DFT results

Sc-doped α-PbO2-type TiO2 (2 Sc_Ti + 1 V_O per 8 f.u.), lowest-energy configuration found, zero stress
functional: r2SCAN+rVV10
remark: this method missed its lab check; the α-PbO2-type cell is partly reconstructed; these methods wrongly put other TiO2 phases below rutile; the α-PbO2-type cell's phonons weren't tested
energy relative to the rutile phase: -14.9 meV per formula unit

α-PbO2-type TiO2 supercell (16 formula units) containing 1 Sc_Ti and 1 F_O substitutional defects, lowest-energy configuration found, zero stress
functional: DFT-LDA
remark: the same calculation in r2SCAN+rVV10 missed its lab check; these methods wrongly put other TiO2 phases below rutile; the α-PbO2-type cell's phonons weren't tested
energy relative to the rutile phase: -24.6 meV per formula unit

anatase TiO2 with 2 Te for Ti in 8 formula units, one quasi-random cell, stress-free
functional: r2SCAN+rVV10
remark: this method missed its lab check; these methods wrongly put other TiO2 phases below rutile
energy relative to the rutile phase: -50.6 meV per formula unit

anatase-phase TiO2 with 1 Be substituted for Ti and 1 O atom removed in a cell of 16 formula units, lowest-energy configuration found, zero stress
functional: DFT (PBEsol)
remark: the same calculation in r2SCAN+rVV10 missed its lab check; the rutile cell is partly reconstructed; the rutile cell can't hold a distortion that may lower it; these methods wrongly put other TiO2 phases below rutile
energy relative to the rutile phase: -21.3 meV per formula unit

TiO2 (anatase, 8 f.u.) with Ti partially replaced by 4 Ga and 4 Sb, lowest-energy configuration found, zero stress
functional: HSE06 on r2SCAN+rVV10 geometries
remark: the same calculation in r2SCAN+rVV10 missed its lab check; these methods wrongly put other TiO2 phases below rutile
energy relative to the rutile phase: 173.6 meV per formula unit

TiO2 (anatase, 8 f.u.) with Ti partially replaced by 1 Y and 1 Ta, lowest-energy configuration found, zero stress
functional: DFT-LDA
remark: the same calculation in r2SCAN+rVV10 missed its lab check; these methods wrongly put other TiO2 phases below rutile
energy relative to the rutile phase: -39.2 meV per formula unit

brookite GeO2, stress-free
functional: HSE06 on r2SCAN+rVV10 geometries
remark: the same calculation in r2SCAN+rVV10 missed its lab check; the brookite cell's phonons weren't tested
energy relative to the rutile phase: 173.1 meV per formula unit

baddeleyite-type TiO2 with 3 Hf for Ti in 8 formula units, disorder modeled by one quasirandom supercell at zero stress
functional: DFT-LDA
remark: not checked against measurements; these methods wrongly put other TiO2 phases below rutile; the baddeleyite-type cell's phonons weren't tested
energy relative to the rutile phase: -96.3 meV per formula unit

F-doped α-PbO2-type TiO2 (4 F_O + 1 V_Ti per 8 f.u.), lowest-energy configuration found, zero stress
functional: r2SCAN+rVV10
remark: this method missed its lab check; these methods wrongly put other TiO2 phases below rutile; the α-PbO2-type cell's phonons weren't tested
energy relative to the rutile phase: 6.5 meV per formula unit

brookite (TiO2)_8 cell with 1 O missing and 1 Pb occupying Ti positions, lowest-energy configuration found, zero stress
functional: DFT (PBEsol)
remark: the same calculation in r2SCAN+rVV10 missed its lab check; the rutile cell is partly reconstructed; the brookite cell is partly reconstructed; these methods wrongly put other TiO2 phases below rutile; the brookite cell's phonons weren't tested
energy relative to the rutile phase: -27.5 meV per formula unit

Gd-doped α-PbO2-type TiO2 (2 Gd_Ti + 1 V_O per 16 f.u.), lowest-energy configuration found, zero stress
functional: r2SCAN+rVV10
remark: this method missed its lab check; the rutile cell is partly reconstructed; the rutile cell can't hold a distortion that may lower it; the α-PbO2-type cell is partly reconstructed; these methods wrongly put other TiO2 phases below rutile; the α-PbO2-type cell's phonons weren't tested
energy relative to the rutile phase: -80.8 meV per formula unit

brookite TiO2 with 6 Zr for Ti in 8 formula units, one quasi-random cell, stress-free
functional: HSE06 on r2SCAN+rVV10 geometries
remark: the same calculation in r2SCAN+rVV10 missed its lab check; the brookite cell is probably only metastable; these methods wrongly put other TiO2 phases below rutile; the brookite cell's phonons weren't tested
energy relative to the rutile phase: -33.7 meV per formula unit

anatase-phase TiO2 with 2 Al substituted for Ti and 1 O atom removed in a cell of 12 formula units, disorder modeled by one quasirandom supercell at zero stress
functional: r2SCAN+rVV10
remark: this method missed its lab check; these methods wrongly put other TiO2 phases below rutile
energy relative to the rutile phase: -14.4 meV per formula unit

Ca-doped α-PbO2-type TiO2 (1 Ca_Ti + 1 V_O per 8 f.u.), lowest-energy configuration found, zero stress
functional: HSE06 on r2SCAN+rVV10 geometries
remark: the same calculation in r2SCAN+rVV10 missed its lab check; the α-PbO2-type cell is partly reconstructed; these methods wrongly put other TiO2 phases below rutile; the α-PbO2-type cell's phonons weren't tested
energy relative to the rutile phase: -31.2 meV per formula unit

α-PbO2-type TiO2, stress-free
functional: HSE06 on r2SCAN+rVV10 geometries
remark: the same calculation in r2SCAN+rVV10 missed its lab check; these methods wrongly put other TiO2 phases below rutile; the α-PbO2-type cell's phonons weren't tested
energy relative to the rutile phase: -6.2 meV per formula unit

α-PbO2-type TiO2 with 1 Er for Ti and 1 F for O in 8 formula units, lowest arrangement found, stress-free
functional: HSE06 on r2SCAN+rVV10 geometries
remark: the same calculation in r2SCAN+rVV10 missed its lab check; these methods wrongly put other TiO2 phases below rutile; the α-PbO2-type cell's phonons weren't tested
energy relative to the rutile phase: -7.4 meV per formula unit

TiO2 (α-PbO2 prototype, 8 f.u.) with 1 Ca-for-Ti and 2 Ta-for-Ti substitutions, lowest-energy configuration found, zero stress
functional: DFT (PBEsol)
remark: the same calculation in r2SCAN+rVV10 missed its lab check; functionals give different forms of the α-PbO2-type cell; these methods wrongly put other TiO2 phases below rutile; the α-PbO2-type cell's phonons weren't tested
energy relative to the rutile phase: -41.4 meV per formula unit

C-doped anatase TiO2 (1 C replacing Ti per 8 f.u.), relaxed to zero stress
functional: DFT (PBEsol)
remark: the same calculation in r2SCAN+rVV10 missed its lab check; these methods wrongly put other TiO2 phases below rutile
energy relative to the rutile phase: 13.9 meV per formula unit

TiO2 (anatase, 8 f.u.) with Ti partially replaced by 4 Al and 4 Sb, lowest-energy configuration found, zero stress
functional: HSE06 on r2SCAN+rVV10 geometries
remark: the same calculation in r2SCAN+rVV10 missed its lab check; these methods wrongly put other TiO2 phases below rutile
energy relative to the rutile phase: 159.1 meV per formula unit

anatase TiO2 with 2 Er for Ti and 1 O vacancy in 12 formula units, lowest arrangement found, stress-free
functional: HSE06 on r2SCAN+rVV10 geometries
remark: the same calculation in r2SCAN+rVV10 missed its lab check; the rutile cell can't hold a distortion that may lower it; these methods wrongly put other TiO2 phases below rutile
energy relative to the rutile phase: -98.0 meV per formula unit

brookite (TiO2)_8 cell with 1 O missing and 1 Ba occupying Ti positions, lowest-energy configuration found, zero stress
functional: DFT (PBEsol)
remark: the same calculation in r2SCAN+rVV10 missed its lab check; the rutile cell is partly reconstructed; the brookite cell is probably only metastable; the brookite cell is partly reconstructed; these methods wrongly put other TiO2 phases below rutile; the brookite cell's phonons weren't tested
energy relative to the rutile phase: -27.9 meV per formula unit

(Y, F) co-doped anatase TiO2 (1 Y_Ti + 1 F_O in 8 f.u.), lowest-energy configuration found, zero stress
functional: DFT-LDA
remark: the same calculation in r2SCAN+rVV10 missed its lab check; these methods wrongly put other TiO2 phases below rutile
energy relative to the rutile phase: -58.0 meV per formula unit

α-PbO2-type TiO2 with 1 Sc for Ti and 1 F for O in 8 formula units, lowest arrangement found, stress-free
functional: DFT (PBEsol)
remark: the same calculation in r2SCAN+rVV10 missed its lab check; these methods wrongly put other TiO2 phases below rutile; the α-PbO2-type cell's phonons weren't tested
energy relative to the rutile phase: -10.7 meV per formula unit

anatase TiO2 with 2 Ga for Ti and 1 O vacancy in 12 formula units, lowest arrangement found, stress-free
functional: HSE06 on r2SCAN+rVV10 geometries
remark: the same calculation in r2SCAN+rVV10 missed its lab check; these methods wrongly put other TiO2 phases below rutile
energy relative to the rutile phase: -103.4 meV per formula unit

brookite (TiO2)_8 cell with 1 O missing and 1 Mg occupying Ti positions, lowest-energy configuration found, zero stress
functional: r2SCAN+rVV10
remark: this method missed its lab check; these methods wrongly put other TiO2 phases below rutile; the brookite cell's phonons weren't tested
energy relative to the rutile phase: -14.0 meV per formula unit

(Be, F) co-doped anatase TiO2 (1 Be_Ti + 2 F_O in 8 f.u.), lowest-energy configuration found, zero stress
functional: DFT-LDA
remark: the same calculation in r2SCAN+rVV10 missed its lab check; these methods wrongly put other TiO2 phases below rutile
energy relative to the rutile phase: 11.5 meV per formula unit

TiO2 (α-PbO2 prototype, 8 f.u.) with 2 La-for-Ti and 1 W-for-Ti substitutions, lowest-energy configuration found, zero stress
functional: r2SCAN+rVV10
remark: this method missed its lab check; the rutile cell is partly reconstructed; the α-PbO2-type cell is partly reconstructed; these methods wrongly put other TiO2 phases below rutile; the α-PbO2-type cell's phonons weren't tested
energy relative to the rutile phase: -256.3 meV per formula unit

Si-doped anatase TiO2 (1 Si replacing Ti per 8 f.u.), relaxed to zero stress
functional: DFT-LDA
remark: the same calculation in r2SCAN+rVV10 missed its lab check; these methods wrongly put other TiO2 phases below rutile
energy relative to the rutile phase: -23.5 meV per formula unit

anatase TiO2 with 1 Al for Ti and 1 Ta for Ti in 16 formula units, lowest arrangement found, stress-free
functional: HSE06 on r2SCAN+rVV10 geometries
remark: the same calculation in r2SCAN+rVV10 missed its lab check; these methods wrongly put other TiO2 phases below rutile
energy relative to the rutile phase: -77.4 meV per formula unit

α-PbO2-type TiO2 with 1 Ga for Ti and 1 P for Ti in 8 formula units, lowest arrangement found, stress-free
functional: r2SCAN+rVV10
remark: this method missed its lab check; the α-PbO2-type cell is partly reconstructed; these methods wrongly put other TiO2 phases below rutile; the α-PbO2-type cell's phonons weren't tested
energy relative to the rutile phase: -24.0 meV per formula unit

brookite-type TiO2 in which hafnium replaces 5 of the titanium atoms in 8 formula units, disorder modeled by one quasirandom supercell at zero stress
functional: DFT (PBEsol)
remark: the same calculation in r2SCAN+rVV10 missed its lab check; these methods wrongly put other TiO2 phases below rutile; the brookite cell's phonons weren't tested
energy relative to the rutile phase: -28.2 meV per formula unit

α-PbO2-type TiO2 with 1 Ta for Ti and 1 N for O in 16 formula units, lowest arrangement found, stress-free
functional: DFT-LDA
remark: the same calculation in r2SCAN+rVV10 missed its lab check; these methods wrongly put other TiO2 phases below rutile; the α-PbO2-type cell's phonons weren't tested
energy relative to the rutile phase: -29.1 meV per formula unit